C on Si's site near the interface of SiO2 on the polar faces of 4H-SiC, 1.4 Å into the 4H-SiC from interface 2, the C face, (000-1), of 4H-SiC against SiO2, at a site bonded to 4 C by HISS (remark: one site in one model; the same calculation in HSE06 missed its lab check) -> effective correlation energy U (negative for negative-U behavior), charge state 0 3.76 eV
GaNb2C MAX phase in P63/mmc, No. 194, crystal structure from r2SCAN by PBEsol + Boltzmann transport with a constant mean free path (remark: the same calculation in r2SCAN missed its lab check; so anisotropic that a polycrystal's value can lie far from the mean) -> apparent carrier concentration from the magnitude of the mean Hall coefficient at 295 K 9.22 ×10²² cm⁻³, Hall mobility at 295 K normalized to a 1 nm mean free path 0.511 cm2/V·s
o-HfO2(100) on a-SiO2, added O atom (bonded to 2 Si at 1.60 to 1.66 Å with an angle of 130°; 4.1 Å into the amorphous SiO2 from the interface) at interstitial O (charge -2; 4.1 Å into the amorphous SiO2 from the interface) in a stack by hybrid DFT (HSE06) (remark: one small model of the interface; atoms move off their sites) -> ground-state intrinsic atomic orbital charge q_IAO of O -0.92 e
wurtzite-structure AlN containing 12.5 at.% beryllium and 12.5 at.% germanium relative to total cations, no applied stress, one SQS realization with cell contents Al36Be6Ge6N48 by DFT (r2SCAN) (remark: not checked against measurements) -> lattice parameter a 3.080 Å, c lattice parameter 4.951 Å